PBE run on AlGa2In2Sb5 (space group R3m), under biaxial strain of +1.5% in the (0001) plane, other dimensions fixed finished: E(ε) − E(0) = 4.450 meV per atom, mean in-plane normal stress in the tension-positive convention = 1.410 GPa
PBE run on GeSiO4 (space group C2), -4.5% [001] uniaxial strain finished: E(ε) − E(0) = 5.894 meV per atom, uniaxial stress (+ tensile, − compressive) = -2.595 GPa
PBEsol run on In3Ga2Sb5 (space group R3m), +0.75% biaxial strain in the (0001) plane finished: E(ε) − E(0) = 0.999 meV per atom, mean in-plane normal stress in the tension-positive convention = 0.679 GPa
PBEsol run on SiSn (space group Imm2), -1% [100] uniaxial strain finished: E(ε) − E(0) = 0.835 meV per atom, uniaxial stress (+ tensile, − compressive) = -0.993 GPa